HSE06 gives Mn on Ga's site next to interstitial H in wurtzite GaN (P63mc) (charge +1, spin 2, about Cs symmetry, nucleus: Ga with 4 N at 1.94 to 1.97 Å, 3.34 Å from the atom with the most spin, mean of 2 alike) a ⁶⁹Ga quadrupole coupling constant of 7.23 MHz, a nuclear quadrupole coupling asymmetry η of 0.53, an atomic spin population (Voronoi partitioning) of 0.009 electrons, a l = 0 projected spin population in the atom's PAW sphere of 0.004 electrons and an atomic p spin population ρ<sub>p</sub> (PAW sphere) of 0.006 electrons.